DFT results

## amorphous InGaZnO4 quenched at 270 K/ps, H atom (of a hydroxyl; nearest O at 0.979 and 1.95 Å; its O has Zn at 2.01 Å (which has 5 O), In at 2.14 Å (5 O)) at an O vacancy holding two H (charge +2; as one H on metal and a hydroxyl; the missing O was bonded to 2 In and 1 Ga; nearest metals Ga at 1.8 Å, In at 2.4 Å, Zn at 2.9 Å, In at 3.0 Å and In at 3.7 Å)
LAK on r2SCAN geometries results
remark: such values missed their lab check, which had only other elements; a learned potential made the glass
NQCC C_Q for ²H: 0.252 MHz
asymmetry η_Q of the quadrupole coupling tensor: 0.06